Simulation summary

Formula  System  Theory  Remark  Result
β-phase Ga₂O₃ (C2/m) at a doping level of 3.2×10²¹ cm⁻³ (Al substituting for 8.33% of the Ga atoms)  periodic array of neutral dopants, site beside 6 O, at the undoped r2SCAN lattice, site symmetry m, no spin-orbit coupling  LAK on r2SCAN geometries  not checked against measurements; another form is close in energy, and other methods may prefer it  number of free carriers per dopant in the host's bands 0.00
Si(100)-(2×1), with one H on each dimer atom, after replacing 3.4 H per nm² by F  reaction H(surface) + 1/2 F2(g) → F(surface) + 1/2 H2(g), 1.18 nm² cell  RPBE//r2SCAN+rVV10  r2SCAN+rVV10 missed its lab check on metals  mean reaction energy (from zero up to this coverage) -3.54 eV
an O vacancy with added 2 H near the interface of amorphous SiO2 on amorphous InGaZnO4  0.3 Å into the amorphous SiO2 from interface 1  DFT-HSE06  one site in one model; this method missed its lab check  isotropic O-17 hyperfine coupling of the atom with the most spin (charge state +1) -21.6 MHz
amorphous In-Ga-Zn oxide (In:Ga:Zn = 2:1:1)  In atom (bonded to 5 O at 2.06 to 2.31 Å), defect-free, quenched sample 1  r2SCAN with semicore states  such values missed their lab check, which had only other elements; a learned potential made the glass  quadrupole coupling C_Q of ¹¹⁵In -175 MHz
single Cu atom adsorbed on a pseudomorphic Ag bilayer on Mo(110)  -  r2SCAN+rVV10  not checked against measurements; a lower route may have been missed; the added element's arrangement is assumed  barrier for exchange with a surface atom 0.744 eV
non-crystalline In–Ga–Zn oxide with [In]:[Ga]:[Zn] = 1:3:2  Ga atom (bonded to 4 O; 3.46 Å from the defect) at interstitial H (charge +1; as a hydroxyl; nearest metals Ga at 2.4 Å, Ga at 2.5 Å, Ga at 2.5 Å, Ga at 2.7 Å and In at 3.2 Å)  HSE06 on r2SCAN geometries  such values missed their lab check; a learned potential made the glass  quadrupole coupling C_Q of ⁷¹Ga 15.5 MHz
gaseous Rh2(C5HF6N2)4(MeCN)2 (C5HF6N2 has SMILES FC(F)(F)c1cc(C(F)(F)F)[n-]n1)  from the crystal with space group P-1, 1 formula unit per primitive cell  rev-vdW-DF2  -  dipole moment 0.17 D; mean Rh-N bond length 2.063 Å; mean bridged Rh-Rh distance 2.366 Å
α-cristobalite SiO2(101) with 4.9 single silanols per nm²  band of the Si-O stretch of OH bonded to Si (mixed with the motion of the slab's own bonds; the higher in wavenumber of 2 such; one mode per cell) at the reacting site after the step O-SiH3* + H2O → O-SiH2(OH)* + H2 (earlier: SiH3(NiPr2) binds at O-H and loses NiPr2 as HNiPr2), 1.6 nm² cell  r2SCAN+rVV10  such values missed their lab check in r2SCAN+rVV10; the product may have lower forms  harmonic wavenumber 959 cm-1; harmonic wavenumber with D in place of H 957 cm-1